{"formula": "monoclinic intermetallic NiCuGa", "sg": "#8", "xc": "r2SCAN", "real part ε1 of the complex permittivity for 633 nm light": -4.8, "imaginary dielectric function ε2(633 nm)": 11}
{"formula": "rhombohedral scandium nickel silicide Sc2Ni3Si", "sg": "#166", "xc": "r2SCAN", "real part ε1 of the complex permittivity for 633 nm light": -4.7, "imaginary dielectric function ε2(633 nm)": 15}
{"formula": "Bi2AsSe", "sg": "R-3m", "xc": "r²SCAN+rVV10", "real part ε1 of the complex permittivity for 633 nm light": -38, "imaginary dielectric function ε2(633 nm)": 38}
{"formula": "tetragonal intermetallic Zr2CuAl8", "sg": "#123", "xc": "r2SCAN", "real part ε1 of the complex permittivity for 633 nm light": -2.4, "imaginary dielectric function ε2(633 nm)": 18}
{"formula": "tetragonal LaAsTe", "sg": "#129", "xc": "r²SCAN+rVV10", "real part ε1 of the complex permittivity for 633 nm light": 1.3, "imaginary dielectric function ε2(633 nm)": 4.2}
{"formula": "triclinic intermetallic V4W2Al3", "sg": "#2", "xc": "r2SCAN", "real part ε1 of the complex permittivity for 633 nm light": 3.8, "imaginary dielectric function ε2(633 nm)": 25}
{"formula": "tetragonal intermetallic Sc2ZrAl", "sg": "#119", "xc": "r2SCAN", "real part ε1 of the complex permittivity for 633 nm light": -3.1, "imaginary dielectric function ε2(633 nm)": 25}
{"formula": "tetragonal intermetallic ScTaGa", "sg": "#129", "xc": "r2SCAN", "real part ε1 of the complex permittivity for 633 nm light": -5.3, "imaginary dielectric function ε2(633 nm)": 24}
{"formula": "tetragonal intermetallic Au2Zn2Sn", "sg": "#127", "xc": "r2SCAN", "real part ε1 of the complex permittivity for 633 nm light": -32, "imaginary dielectric function ε2(633 nm)": 21}
{"formula": "tetragonal yttrium silver germanide YAg2Ge2", "sg": "#139", "xc": "r2SCAN", "real part ε1 of the complex permittivity for 633 nm light": -0.88, "imaginary dielectric function ε2(633 nm)": 14}
{"formula": "Rh4CuAl3", "sg": "R-3m", "xc": "r2SCAN", "real part ε1 of the complex permittivity for 633 nm light": -2.5, "imaginary dielectric function ε2(633 nm)": 17}
{"formula": "orthorhombic intermetallic PdAu2Al6", "sg": "#71", "xc": "r2SCAN", "real part ε1 of the complex permittivity for 633 nm light": -10, "imaginary dielectric function ε2(633 nm)": 2.3}